Relaxed structures from a DFT study of interstitial O near the interface of SiO2 on the polar faces of 4H-SiC

They can include metastable forms and reference structures, such as a clean host or a free molecule. Learned potentials proposed many of the starting structures, and made any amorphous part.

A periodic cell (C91H8O64Si120, charge -1, net moment 1 μB), relaxed in HSE06:
283
Lattice="11.0972 0 0 -0.4268 11.089 0 -0.8096 0.6209 25.9901" pbc="T T T"
C 4.062 4.63 0.512
C 3.171 7.619 0.637
C 7.97 1.043 0.743
C 4.939 1.63 0.661
C 0.974 5.295 0.733
C 6.159 6.858 0.712
C 8.277 9.027 0.71
C 10.856 0.109 0.779
C 1.892 2.376 0.772
C 10.02 3.047 0.805
C 7.037 3.885 0.788
C 9.19 6.063 0.812
C 0.187 8.285 0.815
C 5.31 9.813 0.79
C 2.323 10.556 0.772
Si 3.632 2.893 1.243
Si 2.756 5.847 1.179
Si 5.739 5.124 1.299
Si 4.879 8.081 1.338
Si 7.039 10.322 1.279
Si 1.464 0.656 1.391
Si 6.601 2.17 1.361
Si 0.612 3.574 1.397
Si 8.742 4.315 1.398
Si -0.221 6.58 1.444
Si 7.858 7.317 1.354
Si 1.9 8.814 1.352
Si 9.985 9.495 1.384
Si 4.039 11.039 1.371
Si 9.639 1.36 1.509
C 2.755 5.837 3.13
C 6.599 2.146 3.244
C 3.625 2.893 3.169
C 5.732 5.106 3.199
C 7.881 7.313 3.236
C 4.882 8.067 3.221
C 1.91 8.8 3.238
C 7.039 10.307 3.196
C 4.04 11.03 3.248
C 1.474 0.662 3.269
C 9.607 1.382 3.342
C 0.625 3.603 3.272
C 8.741 4.352 3.269
C -0.216 6.566 3.296
C 10.004 9.515 3.265
Si 5.314 3.381 3.848
Si 2.347 4.12 3.828
Si 4.453 6.335 3.827
Si 6.596 8.566 3.838
Si 6.176 0.423 3.866
Si 3.19 1.173 3.862
Si 0.216 1.889 3.928
Si 8.303 2.627 3.896
Si 10.45 4.838 3.897
Si 7.442 5.589 3.857
Si 1.503 7.066 3.856
Si 9.586 7.798 3.892
Si 3.612 9.301 3.87
Si 0.623 10.02 3.885
Si 8.73 10.744 3.904
C 5.318 3.374 5.744
C 2.35 4.119 5.735
C 7.447 5.589 5.745
C 4.459 6.337 5.728
C 1.5 7.066 5.748
C 6.595 8.559 5.734
C 6.175 0.41 5.755
C 3.19 1.167 5.761
C 0.207 1.89 5.798
C 8.302 2.625 5.772
C 10.448 4.842 5.772
C 9.59 7.8 5.77
C 3.613 9.298 5.761
C 0.627 10.023 5.776
C 8.729 10.747 5.781
Si 1.488 0.662 6.407
Si 9.584 1.388 6.388
Si 6.59 2.131 6.38
Si 3.619 2.886 6.39
Si 0.646 3.622 6.384
Si 8.733 4.354 6.374
Si 5.734 5.104 6.362
Si 2.768 5.837 6.385
Si -0.21 6.572 6.372
Si 7.87 7.321 6.362
Si 4.89 8.061 6.372
Si 1.913 8.791 6.392
Si 10.016 9.524 6.401
Si 7.02 10.271 6.398
Si 4.042 11.02 6.393
C 8.737 4.351 8.246
C 5.731 5.105 8.24
C -0.205 6.575 8.243
C 7.868 7.327 8.233
C 1.486 0.664 8.291
C 9.582 1.385 8.255
C 6.585 2.119 8.257
C 3.619 2.879 8.284
C 0.652 3.623 8.257
C 2.765 5.835 8.277
C 4.892 8.059 8.262
C 1.913 8.791 8.277
C 10.017 9.529 8.279
C 7.019 10.274 8.284
C 4.04 11.016 8.284
Si 6.997 3.851 8.835
Si 9.169 6.109 8.824
Si 7.879 0.912 8.917
Si 4.887 1.646 8.945
Si 1.916 2.396 8.928
Si 10.047 3.099 8.85
Si 4.039 4.602 8.921
Si 1.06 5.34 8.915
Si 6.17 6.825 8.888
Si 3.195 7.559 8.918
Si 0.204 8.294 8.902
Si 8.302 9.04 8.903
Si 5.313 9.779 8.924
Si 2.338 10.517 8.918
Si -0.658 11.26 8.909
C 10.06 3.087 10.705
C 6.989 3.839 10.679
C 9.169 6.114 10.666
C 7.883 0.916 10.82
C 1.914 2.404 10.827
C 4.043 4.601 10.82
C 1.059 5.336 10.818
C 6.172 6.822 10.776
C 3.2 7.56 10.815
C 0.199 8.287 10.784
C 8.3 9.038 10.791
C 5.313 9.779 10.821
C 2.333 10.517 10.799
C -0.663 11.268 10.793
C 4.884 1.643 10.867
Si 8.738 4.347 11.09
Si 1.478 0.669 11.408
Si 5.777 5.084 11.386
Si -0.251 6.554 11.398
Si 7.887 7.291 11.385
Si 1.903 8.791 11.419
Si 10.019 9.535 11.393
Si 7.024 10.274 11.439
Si 9.592 1.419 11.454
Si 6.61 2.156 11.454
Si 3.605 2.895 11.51
Si 0.611 3.615 11.463
Si 2.772 5.838 11.461
Si 4.908 8.053 11.464
Si 4.025 10.991 11.49
C 8.746 4.329 12.81
C 1.479 0.67 13.255
C 5.825 5.07 13.254
C -0.279 6.523 13.29
C 7.907 7.259 13.273
C 1.883 8.787 13.28
C 10.022 9.549 13.254
C 7.024 10.273 13.32
C 9.586 1.444 13.417
C 6.625 2.168 13.378
C 0.57 3.618 13.409
C 2.794 5.855 13.359
C 4.931 8.046 13.386
C 4.019 10.97 13.406
C 3.585 2.915 13.464
Si 10.2 4.784 13.841
Si 7.641 5.426 13.784
Si 9.602 7.805 13.839
Si 8.36 2.872 13.869
Si 4.571 6.295 13.924
Si 1.428 7.069 13.904
Si 0.628 10.036 13.877
Si 8.734 10.765 13.922
Si 6.169 0.419 13.971
Si 3.157 1.138 13.976
Si 0.228 1.861 13.992
Si 5.354 3.408 13.961
Si 6.668 8.518 13.952
Si 3.559 9.191 14.049
Si 2.251 4.197 14.057
C 8.723 4.398 15.125
H 1.25 7.14 15.347
O 4.865 6.151 15.532
O 9.539 7.934 15.465
O 0.68 10.196 15.51
O 8.741 10.503 15.547
O 6.07 0.431 15.581
O 2.923 1.035 15.596
O 0.406 1.633 15.637
O 5.53 3.622 15.583
O 6.999 8.555 15.575
O 3.348 8.841 15.618
O 1.995 4.502 15.659
Si 8.491 8.995 16.12
Si 1.507 0.522 16.241
H 8.704 4.437 16.21
Si 5.2 4.907 16.519
O 2.512 6.798 17.009
H 10.401 1.759 17.109
Si 2.425 5.215 17.081
Si 6.195 0.724 17.157
Si 3.061 8.398 17.216
O 7.449 1.731 17.332
O 3.884 4.574 17.382
O 4.897 1.522 17.712
O 6.281 5.238 17.665
O 8.751 8.943 17.681
O 3.068 10.076 17.803
O 1.047 11.477 17.828
O 4.534 8.05 17.87
O 6.007 10.377 17.871
O 10.007 1.573 17.968
O 1.67 8.711 18.223
O 1.533 4.652 18.319
Si 8.588 2.157 18.39
O 8.679 3.782 18.514
O 8.928 6.484 18.717
Si 5.529 9.031 18.665
Si 8.393 8.004 18.944
Si 1.566 10.274 18.882
Si 4.533 2.211 19.13
O 6.792 8.091 19.066
O 2.973 2.613 19.253
Si 5.855 5.026 19.256
O 5.45 3.48 19.457
Si 8.665 5.079 19.486
Si 1.889 3.741 19.619
H 4.809 5.935 19.71
O 0.113 10.117 19.697
O 8.165 1.471 19.795
O 7.196 5.227 20.146
O 4.894 9.52 20.058
O 4.927 1.123 20.243
O 0.523 3.055 20.154
O 9.097 8.611 20.246
O 2.477 10.582 20.257
O 9.755 4.857 20.653
Si 4.034 10.729 20.67
Si -0.959 9.724 20.794
O 2.446 4.659 20.872
Si 8.685 1.164 21.282
Si -0.515 3.61 21.271
O 9.234 10.968 21.335
O 9.565 2.458 21.734
O 1.065 6.703 21.765
O -0.243 9.024 22.086
O 7.362 0.963 22.226
Si 1.66 5.247 22.161
O 4.518 10.709 22.23
O 0.415 4.225 22.474
Si 0.2 7.646 22.752
Si 5.633 11.537 23.058
O 9.986 6.788 23.224
O 2.536 5.491 23.508
O 5.247 1.573 23.867
O 8.837 4.461 24.134
O 1.148 7.915 24.052
O 4.122 3.698 24.248
O 9.768 2.032 24.343
O 5.079 5.991 24.328
O 3.936 8.18 24.289
O 6.68 8.243 24.307
O 6.174 10.652 24.295
O 2.637 1.58 24.389
O 2.389 10.113 24.359
O 8.719 10.374 24.366
O 0.007 11.249 24.358
Si 9.604 5.875 24.486
Si 3.678 5.173 24.609
Si 4.09 2.201 24.764
Si 5.32 7.513 24.834
Si 2.439 8.557 24.773
Si 7.317 9.676 24.843
Si 1.507 11.32 24.918
Si 9.638 11.627 24.904
Si 8.806 3.12 25.069
O -0.091 5.657 25.314
O 7.458 2.141 25.361
O 8.569 6.763 25.373
H 1 3.006 25.669
H 6.257 4.492 25.684
H -0.641 8.86 25.71
H 4.472 10.445 25.688

A periodic cell (C182H16O127Si240), relaxed in HSE06:
565
Lattice="10.6704 11.089 0 -11.524 11.089 0 -0.8096 0.6209 25.9901" pbc="T T T"
C 4.051 4.636 0.521
C 3.63 15.722 0.512
C 3.164 7.628 0.647
C 2.739 18.714 0.638
C 0.961 5.305 0.737
C -4.945 6.864 0.714
C 6.148 6.863 0.715
C -2.83 9.034 0.71
C 8.268 9.029 0.714
C -3.564 12.137 0.742
C 7.534 12.135 0.744
C -6.597 12.727 0.655
C 4.505 12.721 0.66
C 0.541 16.389 0.733
C 1.881 2.382 0.775
C -1.089 3.055 0.808
C -1.924 6.067 0.835
C 0.177 8.291 0.82
C -5.795 9.819 0.791
C 5.301 9.817 0.798
C -8.784 10.56 0.772
C 2.314 10.563 0.776
C -0.677 11.204 0.781
C 10.42 11.201 0.785
C 1.457 13.471 0.775
C -1.512 14.142 0.803
C -4.497 14.981 0.787
C 6.603 14.979 0.793
C -2.342 17.157 0.812
C -0.247 19.378 0.816
Si 2.745 5.855 1.185
Si -7.903 13.988 1.247
Si 3.198 13.986 1.244
Si 2.323 16.941 1.18
Si -6.224 8.088 1.341
Si 4.872 8.087 1.347
Si -4.067 10.329 1.282
Si 7.03 10.326 1.284
Si -5.794 16.218 1.305
Si 5.306 16.218 1.302
Si 0.602 3.581 1.399
Si -2.366 4.319 1.412
Si -3.25 7.325 1.364
Si 1.889 8.821 1.359
Si -1.122 9.502 1.387
Si -7.067 11.045 1.369
Si 4.031 11.043 1.375
Si -10.069 11.75 1.394
Si 1.029 11.753 1.395
Si -4.932 13.266 1.358
Si 6.167 13.264 1.363
Si 0.178 14.669 1.398
Si -2.79 15.41 1.398
Si -0.656 17.673 1.445
Si -3.675 18.409 1.357
Si 1.465 19.907 1.354
Si -1.547 20.587 1.389
Si -0.233 6.587 1.453
Si -1.895 12.456 1.509
Si 9.202 12.454 1.512
C 2.747 5.843 3.134
C 2.323 16.931 3.13
C -3.225 7.321 3.243
C -6.222 8.073 3.223
C 4.876 8.072 3.228
C 1.903 8.806 3.243
C -4.065 10.314 3.198
C 7.033 10.312 3.2
C -7.064 11.037 3.246
C -4.932 13.241 3.242
C 6.166 13.239 3.246
C -7.906 13.987 3.171
C 3.193 13.986 3.169
C -5.799 16.2 3.203
C 5.298 16.2 3.201
C -3.65 18.407 3.239
C 1.476 19.893 3.239
C 0.617 3.609 3.274
C -2.365 4.355 3.279
C -0.224 6.572 3.302
C -1.101 9.522 3.267
C 4.033 11.036 3.252
C -10.057 11.756 3.27
C 1.04 11.757 3.271
C -1.924 12.477 3.341
C 9.173 12.476 3.344
C 0.191 14.697 3.272
C -2.79 15.446 3.269
C -0.65 17.659 3.297
C -1.527 20.608 3.268
Si 2.339 4.126 3.828
Si 4.446 6.341 3.829
Si -4.509 8.573 3.84
Si 6.59 8.571 3.841
Si -6.217 14.476 3.848
Si 4.881 14.475 3.848
Si 1.914 15.214 3.826
Si 4.019 17.43 3.826
Si 0.209 1.895 3.928
Si -0.654 4.843 3.9
Si -3.663 5.595 3.86
Si 1.495 7.072 3.859
Si -1.519 7.805 3.894
Si -7.493 9.307 3.868
Si 3.605 9.307 3.873
Si 0.616 10.026 3.887
Si 8.724 10.749 3.906
Si -2.374 10.751 3.904
Si -5.355 11.519 3.865
Si 5.743 11.517 3.868
Si -8.341 12.268 3.862
Si 2.757 12.268 3.863
Si -0.218 12.984 3.928
Si -3.228 13.722 3.894
Si 7.869 13.72 3.899
Si -1.081 15.932 3.897
Si -4.089 16.683 3.859
Si 1.069 18.16 3.855
Si -1.945 18.891 3.893
Si 0.19 21.114 3.886
C 2.344 4.125 5.736
C -3.656 5.594 5.747
C 4.453 6.342 5.731
C -4.508 8.565 5.736
C 6.59 8.564 5.738
C -6.211 14.469 5.745
C 4.886 14.468 5.746
C 1.918 15.213 5.735
C -4.082 16.684 5.748
C 4.026 17.431 5.728
C 1.067 18.16 5.748
C 0.201 1.895 5.799
C -0.654 4.848 5.775
C 1.495 7.072 5.751
C -1.512 7.806 5.773
C -7.49 9.303 5.76
C 3.608 9.303 5.764
C 0.622 10.028 5.777
C -2.373 10.753 5.781
C 8.724 10.752 5.784
C -5.354 11.505 5.754
C 5.743 11.503 5.758
C -8.34 12.261 5.761
C 2.758 12.261 5.763
C -0.225 12.985 5.798
C -3.227 13.72 5.772
C 7.869 13.718 5.775
C -1.081 15.937 5.773
C -1.939 18.894 5.773
C 0.194 21.117 5.777
Si 0.642 3.627 6.382
Si -2.37 4.359 6.372
Si 2.764 5.843 6.384
Si -0.214 6.577 6.371
Si -3.233 7.326 6.359
Si -6.213 8.065 6.368
Si 4.886 8.065 6.373
Si 1.909 8.797 6.391
Si -1.085 9.53 6.398
Si -4.082 10.277 6.394
Si 7.015 10.275 6.399
Si -7.06 11.025 6.389
Si 4.038 11.024 6.393
Si -10.041 11.755 6.404
Si 1.056 11.756 6.405
Si -1.944 12.483 6.385
Si 9.153 12.481 6.387
Si -4.938 13.226 6.376
Si 6.159 13.224 6.379
Si -7.91 13.981 6.387
Si 3.187 13.98 6.388
Si 0.215 14.716 6.381
Si -2.796 15.449 6.373
Si -5.794 16.199 6.361
Si 5.302 16.198 6.359
Si 2.337 16.931 6.382
Si -0.642 17.666 6.371
Si -3.659 18.415 6.364
Si 1.482 19.885 6.389
Si -1.513 20.618 6.401
C -2.363 4.354 8.247
C -0.207 6.58 8.243
C -3.232 7.329 8.231
C -2.79 15.445 8.249
C -5.795 16.201 8.242
C 5.301 16.198 8.239
C -0.635 17.67 8.245
C -3.66 18.42 8.238
C 0.649 3.626 8.256
C 2.764 5.841 8.279
C -6.208 8.062 8.26
C 4.89 8.063 8.266
C -9.187 8.795 8.277
C 1.912 8.796 8.28
C -1.08 9.534 8.278
C -4.079 10.278 8.282
C 7.016 10.278 8.288
C -7.059 11.02 8.283
C 4.038 11.019 8.288
C -10.041 11.757 8.291
C 1.056 11.758 8.292
C -1.944 12.478 8.254
C 9.153 12.477 8.256
C -4.94 13.215 8.257
C 6.156 13.213 8.259
C -7.907 13.974 8.283
C 3.19 13.972 8.284
C 0.221 14.716 8.257
C 2.335 16.929 8.277
C -1.509 20.622 8.283
Si -1.052 3.103 8.845
Si -1.93 6.112 8.817
Si -1.48 14.192 8.846
Si -4.529 14.947 8.832
Si 6.568 14.944 8.831
Si -2.357 17.203 8.823
Si 1.058 5.344 8.908
Si -4.93 6.829 8.881
Si -7.905 7.564 8.912
Si 3.193 7.564 8.917
Si 0.203 8.299 8.898
Si -2.794 9.042 8.892
Si -5.785 9.781 8.914
Si 5.311 9.782 8.924
Si -8.761 10.52 8.912
Si 2.336 10.521 8.916
Si -11.757 11.264 8.906
Si -0.66 11.264 8.904
Si -3.646 12.006 8.909
Si 7.451 12.005 8.914
Si -6.638 12.739 8.936
Si 4.459 12.739 8.939
Si -9.61 13.488 8.922
Si 1.487 13.488 8.923
Si -7.486 15.696 8.916
Si 3.61 15.695 8.914
Si 0.629 16.433 8.909
Si -5.357 17.919 8.889
Si -0.224 19.388 8.9
Si -3.224 20.133 8.903
C -1.037 3.088 10.703
C -1.926 6.114 10.661
C -1.467 14.178 10.705
C -4.536 14.937 10.679
C 6.562 14.933 10.678
C -2.356 17.208 10.67
C 1.06 5.338 10.814
C -4.926 6.826 10.774
C -7.899 7.564 10.814
C 3.2 7.564 10.821
C 0.202 8.29 10.785
C -2.79 9.036 10.778
C -5.781 9.779 10.814
C 5.313 9.78 10.827
C -8.762 10.52 10.799
C 2.333 10.522 10.803
C -11.759 11.271 10.794
C -0.663 11.27 10.794
C -3.641 12.008 10.815
C 7.457 12.008 10.821
C -9.61 13.496 10.825
C 1.486 13.496 10.826
C -7.479 15.696 10.821
C 3.616 15.694 10.818
C 0.629 16.428 10.815
C -5.353 17.917 10.784
C -0.226 19.381 10.789
C -3.223 20.132 10.796
C -6.64 12.737 10.861
C 4.457 12.736 10.866
Si -2.358 4.349 11.083
Si -2.786 15.441 11.087
Si -1.504 1.422 11.448
Si -5.32 5.089 11.379
Si -0.25 6.555 11.387
Si -3.206 7.291 11.37
Si -9.192 8.796 11.416
Si 1.903 8.796 11.415
Si -1.077 9.537 11.385
Si -4.063 10.268 11.413
Si 7.025 10.277 11.438
Si -10.046 11.761 11.401
Si 1.049 11.762 11.405
Si -1.934 12.509 11.448
Si -4.914 13.254 11.437
Si 6.184 13.25 11.444
Si -5.748 16.18 11.388
Si 2.342 16.929 11.447
Si -0.679 17.647 11.394
Si -3.636 18.385 11.386
Si -1.504 20.629 11.391
Si 0.61 3.618 11.451
Si 2.771 5.84 11.452
Si -6.19 8.056 11.453
Si 4.906 8.056 11.467
Si -7.067 10.994 11.471
Si 4.027 10.996 11.481
Si -7.918 13.989 11.496
Si 3.178 13.987 11.496
Si 0.18 14.707 11.452
C -2.35 4.331 12.805
C -2.779 15.424 12.809
C -5.273 5.076 13.256
C -0.275 6.522 13.283
C -3.184 7.256 13.257
C -9.207 8.793 13.291
C 1.885 8.792 13.288
C -1.071 9.548 13.253
C -4.055 10.257 13.287
C 7.025 10.278 13.325
C -10.039 11.762 13.255
C 1.052 11.763 13.261
C -5.7 16.167 13.268
C 2.363 16.944 13.348
C -0.705 17.617 13.294
C -3.617 18.354 13.28
C -1.499 20.643 13.258
C -1.507 1.449 13.42
C 0.569 3.621 13.4
C 2.791 5.855 13.356
C -6.169 8.048 13.39
C 4.925 8.049 13.411
C -7.061 10.977 13.396
C 4.025 10.979 13.406
C -1.94 12.53 13.425
C -4.898 13.266 13.363
C 6.201 13.264 13.371
C 0.14 14.71 13.403
C -7.937 14.01 13.457
C 3.159 14.008 13.458
Si -0.897 4.787 13.834
Si -3.451 5.43 13.777
Si -1.491 7.802 13.825
Si -1.325 15.877 13.838
Si -3.881 16.52 13.788
Si -1.921 18.9 13.839
Si -2.734 2.876 13.864
Si -6.536 6.293 13.907
Si 4.56 6.29 13.932
Si 1.426 7.067 13.887
Si -4.419 8.509 13.932
Si -10.47 10.044 13.878
Si 0.623 10.041 13.877
Si -2.361 10.756 13.921
Si 8.737 10.773 13.919
Si -5.318 11.501 13.904
Si -8.353 12.234 13.948
Si -3.164 13.964 13.861
Si 4.928 14.499 13.947
Si 1.003 18.158 13.89
Si 0.232 1.868 13.983
Si 2.245 4.196 14.04
Si 6.671 8.524 13.958
Si -7.526 9.211 14.028
Si 3.56 9.212 14.032
Si 5.75 11.52 13.964
Si 2.735 12.234 13.961
Si -0.202 12.957 13.986
Si -6.171 14.5 13.958
Si 1.821 15.284 14.033
C -2.371 4.402 15.122
C -2.8 15.487 15.125
H 1.261 7.142 15.333
H 0.847 18.23 15.338
O -6.301 6.154 15.535
O -1.542 7.919 15.453
O -10.417 10.214 15.52
O 0.667 10.213 15.521
O 8.745 10.516 15.549
O -5.274 11.467 15.511
O -1.976 19.033 15.468
O 0.433 1.655 15.642
O 4.781 6.14 15.563
O -4.087 8.513 15.557
O 7.003 8.563 15.587
O -7.736 8.936 15.649
O 3.322 8.942 15.648
O -2.363 10.476 15.553
O 5.657 11.559 15.581
O -8.565 12.114 15.572
O 2.515 12.119 15.59
O -0.012 12.744 15.648
O -6.013 14.72 15.587
O 5.098 14.71 15.575
O 1.556 15.584 15.646
O 1.966 4.498 15.652
Si -2.602 8.96 16.117
Si -3.024 20.096 16.115
H -2.388 4.446 16.207
Si -9.984 11.635 16.207
Si 1.09 11.633 16.212
H -2.817 15.527 16.21
Si -6.375 15.974 16.54
Si 4.758 15.992 16.498
H -0.717 1.779 17.079
Si 2.359 5.148 17.093
O 2.433 6.763 17.09
Si -8.005 8.257 17.113
Si 3.071 8.256 17.11
Si -5.154 11.597 17.084
Si 5.796 11.862 17.147
H -1.2 12.87 17.069
Si 1.978 16.231 17.079
O 2.047 17.843 17.081
O -4.206 12.847 17.413
O 7.021 12.888 17.357
O 3.449 15.64 17.375
O -7.697 15.656 17.416
O -4.839 5.273 17.639
O -2.307 8.858 17.678
O -4.718 10.182 17.719
O -6.665 11.742 17.728
O 4.453 12.561 17.738
O -6.981 13.137 17.74
O -5.318 16.331 17.706
O -2.754 20.051 17.68
O -6.563 8.208 17.833
O 4.532 8.21 17.789
O -9.866 11.505 17.806
O 1.197 11.495 17.814
O 6.066 10.427 17.858
O -1.604 12.641 17.914
O -1.077 1.578 17.951
O -9.031 9.093 18.041
O 2.073 9.107 18.06
O 1.444 4.625 18.321
O 1.084 15.697 18.315
Si 8.183 13.248 18.422
Si -2.992 13.264 18.401
O -2.888 14.885 18.506
O -2.397 3.773 18.619
Si -5.425 9.024 18.616
Si 5.576 9.093 18.633
O -2.595 17.585 18.7
O -2.119 6.439 18.765
Si -2.68 7.945 18.949
Si -9.582 10.337 18.919
Si 1.466 10.327 18.933
Si -3.122 19.103 18.927
O -4.733 19.198 19.036
O -4.294 7.972 19.07
Si 4.106 13.312 19.135
Si -5.28 5.055 19.224
Si -7.165 13.559 19.334
O 2.542 13.693 19.262
Si -5.717 16.298 19.317
O 5.02 14.588 19.411
O -8.744 13.732 19.543
Si -2.872 16.184 19.479
Si -2.472 5.077 19.571
Si 1.451 14.812 19.635
Si 1.715 3.821 19.712
H 4.88 6.266 19.701
O 0.064 10.03 19.667
O -6.348 14.869 19.706
H 4.317 17.034 19.653
O -0.303 21.146 19.688
O 7.764 12.511 19.799
O -3.381 12.588 19.812
O -6.056 9.73 19.904
O 4.859 9.573 19.984
O -3.969 5.272 20.139
O -8.502 10.667 20.099
O 2.502 10.668 20.15
O -4.33 16.376 20.15
O 0.337 3.157 20.212
O 0.086 14.121 20.164
O -2.443 19.714 20.242
O -2.045 8.603 20.265
O 4.518 12.263 20.283
O -6.572 12.394 20.257
Si -6.962 10.864 20.585
O -1.768 15.947 20.626
Si 4.047 10.775 20.665
O -1.49 4.912 20.833
Si -1.021 9.713 20.82
Si -1.399 20.799 20.821
O 2.3 4.781 20.898
O 2.01 15.748 20.864
O -1.873 10.999 21.296
O 9.28 10.99 21.339
Si 8.241 12.236 21.308
Si -2.854 12.285 21.298
Si -0.947 14.71 21.275
Si -0.639 3.665 21.402
O -1.969 13.568 21.744
O -1.627 2.468 21.807
O 0.981 6.761 21.821
O 0.642 17.795 21.76
O -0.28 9.077 22.11
O -6.544 10.748 22.149
O -0.654 20.102 22.079
Si 1.57 5.312 22.238
O 4.494 10.68 22.218
O 6.908 11.981 22.21
O -4.162 12.079 22.242
Si 1.237 16.34 22.166
O -0.016 15.325 22.468
O 0.341 4.268 22.567
Si 0.137 7.703 22.818
Si -0.221 18.722 22.766
Si 5.605 11.512 23.071
Si -5.472 11.558 23.064
O -1.54 17.876 23.22
O -1.179 6.855 23.269
O 2.49 5.54 23.548
O 2.115 16.576 23.504
O 4.788 12.65 23.845
O -6.311 12.671 23.852
O -2.27 4.465 24.13
O 1.102 7.975 24.094
O -2.692 15.554 24.129
O 0.725 19 24.055
O -7.461 14.796 24.227
O 3.704 14.79 24.246
O -6.022 5.999 24.326
O -7.163 8.19 24.287
O 3.916 8.182 24.29
O -4.426 8.255 24.302
O -8.722 10.116 24.349
O 6.141 10.638 24.307
O -4.947 10.653 24.283
O -1.761 13.127 24.342
O -6.47 17.082 24.329
O -4.859 19.331 24.307
O -1.329 2.041 24.36
O 2.394 10.135 24.363
O -2.397 10.391 24.358
O -11.108 11.238 24.358
O -0.003 11.249 24.359
O -8.911 12.668 24.384
O 2.192 12.685 24.39
O -2.832 21.479 24.36
Si -1.531 5.889 24.507
Si -1.928 16.967 24.491
Si 3.652 5.184 24.625
Si 3.255 16.263 24.615
Si -5.781 7.519 24.838
Si 5.302 7.514 24.839
Si -8.658 8.564 24.78
Si 2.43 8.58 24.793
Si -3.795 9.685 24.845
Si -7.464 13.302 24.761
Si 3.651 13.293 24.766
Si 7.301 9.673 24.852
Si -9.607 11.318 24.921
Si 1.497 11.332 24.926
Si -1.467 11.634 24.91
Si 9.625 11.63 24.915
Si -2.302 3.127 25.076
Si -2.725 14.214 25.07
O -0.117 5.682 25.316
O -0.524 16.752 25.313
O -2.581 6.749 25.394
O -4.074 13.232 25.357
O 7.021 13.232 25.359
O -2.962 17.859 25.372
H 0.99 3.011 25.671
H -0.649 8.865 25.717
H 4.461 10.448 25.696
H -6.633 10.451 25.688
H 0.565 14.099 25.671
H -5.277 15.592 25.683
H 5.829 15.588 25.689
H -1.077 19.955 25.712
